Calculated properties

| crystal | space group | case | functional | remark | surface energy per unit area [J/m2] |
|---|---|---|---|---|---|
| Hf4PdCu | P4/mmm | (110) facet, d_slab = 4.5 Å | PBEsol | - | 2.00 |
| Ag4Cu3Al | R3m | (11-20) surface, 5.6 Å film | r2SCAN | - | 1.14 |
| IrCoGe2 | Fm-3m | (110) facet, d_slab = 8.5 Å | HSE06 | doubtful: it includes the strain energy of another functional's geometry | 0.82 |
| SrMgAu2Ga2 | P-3m1 | (10-10) surface, 7.7 Å film | HSE06 | doubtful: it includes the strain energy of another functional's geometry | 0.91 |
| Ga5PAs4 | I-4m2 | (100) facet, d_slab = 4.0 Å | r2SCAN | - | 0.59 |
| YZn2Ga2 | I4/mmm | (100) surface, 12.1 Å film | PBEsol | doubtful: the cells may differ in a second way, such as a distortion that only some of them made, so their differences needn't come from the stated change | 1.17 |
| Ca2CuO2Cl2 | I4/mmm | (100) facet, d_slab = 9.6 Å | HSEsol | doubtful: it includes the strain energy of another functional's geometry | 0.96 |
| LiIO3 | P63 | (10-10) facet, d_slab = 9.4 Å | SevenNet-0 (machine-learned potential) | - | 0.36 |
| Rh2Co3 | R-3m | (10-11) facet, d_slab = 8.9 Å | r2SCAN | - | 2.36 |
| CsH2I | Pmmn | (010) facet, d_slab = 11.1 Å | PET-OMat-S (machine-learned potential) | - | 0.10 |
| Cd2STe | Pmn21 | (100) facet, d_slab = 10.9 Å | Stillinger-Weber (force field) | - | 0.69 |
| BaSrIrGa | R3m | (11-20) facet, d_slab = 6.5 Å | r²SCAN+SOC | doubtful: it includes the strain energy of another functional's geometry | 0.66 |
| TiPdZnAl | F-43m | (110) facet, d_slab = 6.5 Å | PET-OMAD-S (machine-learned potential) | - | 1.52 |
| In2TeSe | R-3m | (11-20) facet, d_slab = 4.2 Å | PET-MAD-S 1.6 (machine-learned potential) | - | 0.28 |
| Ta2Mo9 | P-1 | (100) facet, d_slab = 15.5 Å | r²SCAN+SOC | doubtful: it includes the strain energy of another functional's geometry | 3.46 |
| Ru3RhAl4 | P4/mmm | (110) surface, 4.2 Å film | r2SCAN | - | 2.54 |
| NiAgCu2 | R-3m | (11-20) surface, 3.9 Å film | EAM (force field) | - | 1.50 |
| BaCo2Si2 | I4/mmm | (100) surface, 7.8 Å film | r2SCAN | - | 1.38 |
| KNaCd2Sb2 | P-3m1 | (11-20) facet, d_slab = 9.6 Å | HSE06 | - | 0.29 |
| AgCu5 | Cmmm | (010) facet, d_slab = 16.4 Å | EAM (force field) | - | 1.48 |
| NiCo2Se4 | C2/m | (010) facet, d_slab = 5.3 Å | r2SCAN | doubtful: it includes the strain energy of another functional's geometry | 0.62 |
| Y5HfP6 | C2/m | (010) surface, 11.7 Å film | MACE-MPA-0 (machine-learned potential) | - | 1.42 |
| Ba2SrS3 | P-3m1 | (10-10) facet, d_slab = 15.2 Å | r2SCAN | - | 1.00 |
| Ti2RhC | R-3m | (11-20) facet, d_slab = 4.4 Å | SevenNet-0 (machine-learned potential) | - | 2.40 |